First-principles data

[r2SCAN] Cu₂La₂O₂SSe (P4mm): K_0 = 86 GPa
[r2SCAN+U+rVV10] O₁₅P₅W (P2₁/m): magnetic moment per atom = 0.00 μB per atom
[r2SCAN+rVV10] VW2Se4S2 (P3m1): number of electrons in occupied 3p states per S atom = 4.5, occupied S 3p band center relative to the Fermi level = -3.43 eV
[r2SCAN+U] La₂MgO₆W (P1̄): elastic constant C45 = 10.7 GPa, elastic constant C46 = 10.8 GPa, elastic constant C56 = -12.0 GPa
[r2SCAN+rVV10] AgBr₆Rb₂Ru (C2/m): average Bader charge of Rb = 0.86 e, average Bader charge of Ag = 0.51 e, average Bader charge of Ru = 0.93 e, average Bader charge of Br = -0.53 e
[r2SCAN] Nd2InGe2 (P4/mbm): D(E_F) = 0.41 per eV per atom
[r2SCAN] Ir₂PdRh₄ (R3̄m): lightness (L*) = 92, CIELAB red-green coordinate a* = -1, b* (CIELAB color) = 3, C* value in CIELAB color space = 3
[r2SCAN] Al₃Ba₂Ga₂ (C2/m): lightness (L*) = 77, CIELAB red-green coordinate a* = 0.00, b* (CIELAB color) = -2, C* value in CIELAB color space = 2
[r2SCAN] ScPtIn (P-62m): lightness (L*) = 80, CIELAB red-green coordinate a* = -2, b* (CIELAB color) = 9, C* value in CIELAB color space = 9
[r2SCAN] La2PdSi2 (C2/m): imaginary part of the interband dielectric function at 3 eV = 11, imaginary part of the interband dielectric function at 5 eV = 8.5
[HSE06] Na2H4Te2O7 (P-1): theoretical E_g^dir = 5.09 eV, theoretical band gap including spin-orbit coupling = 4.98 eV, theoretical smallest direct gap including spin–orbit coupling (SOC) = 5.04 eV
[r2SCAN] Co₂SnY₂ (Cmmm): ω_p = 3.09 eV, Fermi-surface rms average of v_F = 4.69 ×10⁵ m/s, resistivity–mean free path product (ρλ) = 25.5 ×10⁻¹⁶ Ω m², lowest Drude plasma frequency = 1.78 eV, Drude plasma energy (maximum over directions) = 4.12 eV, product of bulk resistivity and mean free path (ρ_0λ) along the optimal axis = 15.6 ×10⁻¹⁶ Ω m²
[r2SCAN] SrAg3Au2 (P6/mmm): volume = 21.5 Å^3/atom
[r2SCAN+rVV10] C40H28O2P2 (P-1): energy separation between the two highest valence bands = 0.78 eV
[r2SCAN+U] iron orthosilicate olivine: magnetic moment per atom = 0.00 μB per atom
[r2SCAN+rVV10] RbLiYCl5 (C2/c): Bader volume averaged over Rb sites = 28.9 Å3, Bader volume averaged over Li sites = 3.8 Å3, Bader volume averaged over Y sites = 13.8 Å3, Bader volume averaged over Cl sites = 36.4 Å3